Compound  Symmetry  Functional  Result
In3HfF9  Cc  r2SCAN shifted to the HSE06 gap  onset of direct absorption at 1 per μm 3.19 eV; calculated onset above band gap 0.20 eV; onset of direct absorption at 10 per μm 3.24 eV; direct absorption at 589 nm 0.00 per μm; efficiency of an ideal solar cell 0.5 μm thick by direct absorption 2.7 %
TaAu8  I4/mmm  DFT (r2SCAN)  states at the Fermi level per eV per atom of its element (Ta 5d) 1.24; states at the Fermi level per eV per atom of its element (Au 5d) 0.093
Mn2FeIr9  P4/mmm  DFT (r2SCAN)  energy of formation -0.18 eV/atom
Y4N2Te2Se  C2/m  DFT (r2SCAN)  mean Bader basin volume (Y) 15.7 Å³; mean Bader basin volume (N) 17.1 Å³; mean Bader basin volume (Te) 44.7 Å³; mean Bader basin volume (Se) 32.3 Å³
potassium hexachlorotechnetate  Fm-3m  r2SCAN+rVV10  mean Bader basin volume (K) 21.4 Å³; mean Bader basin volume (Tc) 12.2 Å³; mean Bader basin volume (Cl) 29.0 Å³
Na2BaTa2O7  I4/mmm  DFT (r2SCAN)  nearest neighbours (Ta–O) 1.83 Å; nearest neighbours (Na–O) 2.25 Å; nearest neighbours (Ba–O) 2.82 Å
Sr2RuSbO6  P21/c  DFT (r2SCAN)  elastic constant (C44) 67.8 GPa; elastic constant (C55) 64.5 GPa; elastic constant (C66) 45.8 GPa; elastic constant (C15) 7.6 GPa; elastic constant (C25) -10.2 GPa; elastic constant (C35) 6.8 GPa
triiron aluminide  I4/mmm  DFT (r2SCAN)  site moments (Al) -0.12 μB
RbInUCl6  P-31c  r2SCAN+U  sizes of spin moments (with spin-orbit coupling, U) 1.78 μB; net spin moment (with spin-orbit coupling) 1.90 μB per formula unit
GaCrAsO6  P42nm  hybrid DFT (HSE06)  calculated band gap 1.90 eV
LaMgCuAg  F-43m  DFT (r2SCAN)  nearest neighbours (La–Ag) 3.06 Å; nearest neighbours (La–Cu) 3.06 Å; nearest neighbours (Mg–Cu) 3.06 Å
La2RhIn8  P4/mmm  DFT (r2SCAN)  mean Bader charge (La) 1.23 e; mean Bader charge (Rh) -0.99 e; mean Bader charge (In) -0.18 e
K2GeSeS2  P-1  r2SCAN+rVV10  electron density of states mass 2.0 m_e; effective density of conduction states at 300 K 7.3e+19 per cm³; distance to the next conduction band 0.56 eV; hole mass 4.0 m_e; hole density of states mass 8.1 m_e; effective density of valence states at 300 K 5.7e+20 per cm³
Zr6GaSn  Pm-3  DFT (r2SCAN)  mean Bader basin volume (Zr) 19.5 Å³; mean Bader basin volume (Ga) 25.8 Å³; mean Bader basin volume (Sn) 29.8 Å³
HfI2Br2  P2/c  r2SCAN + SOC  r2SCAN gap with the coupling 2.42 eV
Cs2ZrBi2  Ibam  r2SCAN+rVV10  volume 48.5 Å³/atom